formula	symmetry	system	functional	remark	formation energy E$_f$ [eV]
trigonal MgBa$_2$F$_6$	#164	neutral O interstitial, 27-atom cell, from the pure elements	optB86b-vdW	doubtful: it includes the strain energy of another functional's geometry	3.09
MnAgZn	P4/nmm	neutral C interstitial, 24-atom cell, from the pure elements	r²SCAN	doubtful: the cells may be in different spin or electronic states, so their differences needn't come from the stated change	-2.25
trigonal Ta$_2$Ba$_3$NaO$_9$	#164	neutral O vacancy (next to 1 Ta), 45-atom cell, from the pure elements	r²SCAN	-	-0.98
tetragonal Al$_5$CoHf	#123	neutral antisite Co on the Al sublattice (12-fold site), 28-atom cell, from the pure elements	r²SCAN	-	-0.32
monoclinic SnPb$_7$S$_4$Se$_4$	#10	neutral antisite Se on the S sublattice (site 2 of 3), 32-atom cell, from the pure elements	r²SCAN	-	-0.05
tetragonal Pd$_6$FeW	#123	neutral antisite Pd on the Fe sublattice, 32-atom cell, from the pure elements	HSE	doubtful: it includes the strain energy of another functional's geometry	-0.93
tetragonal Al$_3$Co$_2$Ru	#123	neutral Co vacancy, 24-atom cell, from the pure elements	r²SCAN	-	1.40
monoclinic ZrAg$_2$Rb$_2$Se$_2$Te$_2$	#5	neutral Rb vacancy, 36-atom cell, from the pure elements	HSE	doubtful: it includes the strain energy of another functional's geometry	3.16
Au5In8Sb2	Cm	neutral In vacancy (site 4 of 8), 45-atom cell, from the pure elements	r2SCAN+SOC	doubtful: it includes the strain energy of another functional's geometry	0.14
monoclinic Zn$_7$MgSeTe$_7$	#8	neutral Te vacancy (site 7 of 7), 32-atom cell, from the pure elements	PET-OMat-S (machine-learned potential)	-	2.92
monoclinic Zn$_4$Pt$_2$La$_3$	#12	neutral Zn vacancy (next to 1 Pt and 2 Zn), 27-atom cell, from the pure elements	GGA-PBEsol	-	1.11
tetragonal Rh$_4$ZrY$_3$	#123	neutral Rh vacancy (8-fold site), 32-atom cell, from the pure elements	r2SCAN+SOC	doubtful: it includes the strain energy of another functional's geometry	1.71
Zr2Ti5NiSi8	Pm	neutral Si vacancy (site 3 of 8), 32-atom cell, from the pure elements	GGA-PBEsol	-	1.93
tetragonal Ga$_5$FeZr	#123	neutral Ga vacancy (12-fold site), 28-atom cell, from the pure elements	r2SCAN-L	doubtful: it includes the strain energy of another functional's geometry	0.63
tetragonal AlPtY$_2$	#123	neutral antisite Y on the Al sublattice, 32-atom cell, from the pure elements	PET-OMAD-S (machine-learned potential)	-	1.38
tetragonal Al$_4$FeSc$_2$Si$_2$	#139	neutral Ar interstitial, 36-atom cell, from the pure elements	r2SCAN-L	doubtful: it includes the strain energy of another functional's geometry	6.36
rhombohedral NaGeCl$_3$	#161	neutral Na vacancy, 30-atom cell, from the pure elements	r²SCAN	-	4.14
orthorhombic Zn$_{13}$Au$_3$	#38	neutral antisite Au on the Zn sublattice (site 4 of 7), 32-atom cell, Au-rich	r²SCAN	-	-0.59
trigonal Ni$_6$ZrGe$_6$	#162	neutral Ge vacancy (site 2 of 3), 39-atom cell, from the pure elements	BEEF-vdW	doubtful: it includes the strain energy of another functional's geometry	1.19
Ga6SbAs5	P31m	neutral As vacancy (site 1 of 2), 36-atom cell, from the pure elements	GGA-PBEsol	doubtful	2.53
HfPd5In4	P4/mmm	neutral Pd vacancy (site 2 of 3), 40-atom cell, from the pure elements	r2SCAN+SOC	doubtful: it includes the strain energy of another functional's geometry	1.60
monoclinic GaAg$_5$Ba$_6$	#12	neutral Ag vacancy (site 1 of 3), 24-atom cell, from the pure elements	GGA-PBEsol	-	0.45
tetragonal In$_2$Ni$_6$N	#123	neutral H interstitial, 36-atom cell, from the pure elements	rVV10	doubtful: it includes the strain energy of another functional's geometry	-0.24
cubic Al$_4$CuNi$_3$	#229	neutral antisite Al on the Cu sublattice, 32-atom cell, from the pure elements	r2SCAN+rVV10	-	1.05
Mg3Au2Zn	P4/mmm	neutral Mg vacancy (next to 4 Au, 6 Mg and 4 Zn), 24-atom cell, from the pure elements	BEEF-vdW	doubtful	1.05
orthorhombic CuRu$_4$Ta$_3$	#47	neutral Cu vacancy, 32-atom cell, from the pure elements	BEEF-vdW	doubtful: it includes the strain energy of another functional's geometry	1.61
rhombohedral La$_2$PoH$_4$	#166	neutral Cu interstitial, 49-atom cell, from the pure elements	HSE	doubtful: it includes the strain energy of another functional's geometry	1.47
rhombohedral HfSeH$_2$	#160	neutral Hf vacancy, 32-atom cell, from the pure elements	r2SCAN+D3(BJ)	doubtful: it includes the strain energy of another functional's geometry	6.76
hexagonal Pd$_6$YCa	#187	neutral antisite Ca on the Y sublattice, 48-atom cell, from the pure elements	r²SCAN	-	1.51
tetragonal Ni$_2$CoMoSi$_5$	#119	neutral antisite Mo on the Co sublattice, 45-atom cell, from the pure elements	AM05	doubtful: it includes the strain energy of another functional's geometry	2.14
tetragonal Sn$_4$Zn$_3$CaSr$_2$	#115	neutral Sn vacancy (site 1 of 3), 30-atom cell, from the pure elements	AM05	doubtful: it includes the strain energy of another functional's geometry	1.21
hexagonal NbTa$_2$ZrN$_4$	#187	neutral N vacancy (next to 3 Nb and 3 Ta), 32-atom cell, from the pure elements	PET-OMAD-S (machine-learned potential)	-	2.35